[DFT (r2SCAN)] W6MoSn (Pm-3): ρ = 16.63 g cm⁻³, avg. NN distance rNN = 2.596 Å, a-axis length = 5.087 Å, mean bond length between the W site and its 14 nearest neighbours = 2.956 Å
[DFT (r2SCAN)] Nb3Au (Pm-3n), -0.5% biaxial strain in the (110) plane: ρ = 11.18 g cm⁻³, avg. NN distance rNN = 2.678 Å, distance from niobium to the closest atom in its first coordination shell = 2.595 Å, distance from Nb to its farthest first-shell neighbor = 3.211 Å, εzz (z normal to the (110) plane) = 0.552 %
[DFT (r2SCAN)] ordered Ge₀.₂₅Sn₀.₇₅O₂ (Pmmm): ρ = 6.747 g cm⁻³, avg. NN distance rNN = 1.989 Å, a-axis length = 3.126 Å, b lattice parameter = 6.587 Å, length of lattice vector c = 6.654 Å, mean bond length between the Ge site and its 6 nearest neighbours = 1.961 Å
[DFT (r2SCAN)] HgBe₃S₂Se₂ (Fmm2): ρ = 5.113 g cm⁻³, avg. NN distance rNN = 2.215 Å, a-axis length = 7.482 Å, b lattice parameter = 7.509 Å, length of lattice vector c = 10.40 Å, Be–neighbour distance averaged over the 4 closest atoms = 2.206 Å
[HSE06+D3] NbOI₂ (C2/m): ρ = 5.510 g cm⁻³, avg. NN distance rNN = 2.371 Å, a-axis length = 15.74 Å, b lattice parameter = 3.846 Å, length of lattice vector c = 7.490 Å, conventional unit-cell parameter β = 105.3 °
[DFT (r2SCAN)] Mg2HgZnTeSe3 (Pmm2): ρ = 5.079 g cm⁻³, avg. NN distance rNN = 2.553 Å, a-axis length = 4.304 Å, b lattice parameter = 8.550 Å, length of lattice vector c = 6.033 Å, Te–neighbour distance averaged over the 4 closest atoms = 2.703 Å
[r2SCAN+rVV10] MoInOCl4 (C2): ρ = 3.739 g cm⁻³, avg. NN distance rNN = 2.269 Å, a-axis length = 11.83 Å, b lattice parameter = 4.019 Å, length of lattice vector c = 7.300 Å, conventional unit-cell parameter β = 109.4 °
[DFT (r2SCAN)] Cd3Pd3Zn2 (Immm): ρ = 10.04 g cm⁻³, avg. NN distance rNN = 2.724 Å, a-axis length = 3.755 Å, b lattice parameter = 4.147 Å, length of lattice vector c = 16.72 Å, Cd–neighbour distance averaged over the 12 closest atoms = 2.872 Å
[DFT (r2SCAN)] WVNbTi (F4̄3m), -1.5% biaxial strain in the (001) plane: ρ = 9.939 g cm⁻³, avg. NN distance rNN = 2.732 Å, distance from vanadium to the closest atom in its first coordination shell = 2.732 Å, distance from V to its farthest first-shell neighbor = 2.732 Å, εzz (z normal to the (001) plane) = 1.742 %
[DFT (r2SCAN)] OsZrSi (P6̄2m): ρ = 10.76 g cm⁻³, avg. NN distance rNN = 2.584 Å, a-axis length = 6.651 Å, length of lattice vector c = 3.742 Å, mean bond length between the Si site and its 9 nearest neighbours = 2.645 Å
[DFT (r2SCAN)] GaCuMg₂Se₄ (I4̄2m): ρ = 4.308 g cm⁻³, avg. NN distance rNN = 2.465 Å, a-axis length = 5.777 Å, length of lattice vector c = 11.50 Å, mean bond length between the Se site and its 4 nearest neighbours = 2.499 Å
[DFT (r2SCAN)] Ge3C (R3m): ρ = 5.545 g cm⁻³, avg. NN distance rNN = 2.122 Å, a-axis length = 3.627 Å, length of lattice vector c = 18.13 Å, mean bond length between the C site and its 4 nearest neighbours = 2.131 Å